Computed values

Task: estimate the r2SCAN+rVV10 result for the band of the Si-O stretch of OH bonded to Si (mixed with the bend of OH bonded to Si; motion of the slab's own bonds; the lower in wavenumber of 2 such; 3 modes per cell) at the reacting site before the step O-H* + SiMe3(NMe2) → O-SiMe3* + HNMe2 on Si0.5Ge0.5(100) with OH bonded to each dimer's Si and H bonded to its Ge, alternating from side to side along the dimer row (1.2 nm² cell) (remark: one random arrangement of the alloy).
Answer: harmonic wavenumber (intensity-weighted mean) 806 cm-1